{"formula": "V4O7F5", "sg": "P1, triclinic", "xc": "r²SCAN+U", "nearest neighbours (V–O) [Å]": 1.60, "nearest neighbours (V–F) [Å]": 1.85}